Simulation summary

Task: estimate the r2SCAN+rVV10 result for BaPb4Se5 in I4/m, tetragonal.
Answer: ΔEf -1.00 eV per atom

Task: estimate the r2SCAN result for Cu3AgBe2 in Imm2.
Answer: ΔEf 0.03 eV per atom

Task: estimate the r2SCAN+U result for Ba7Ca2Mn5O20 in Amm2, orthorhombic.
Answer: ΔEf -2.64 eV per atom

Q: What does rev-vdW-DF2 give for nitryl hexafluoroantimonate in Cmmm, orthorhombic?
A: The ΔEf is -1.66 eV per atom.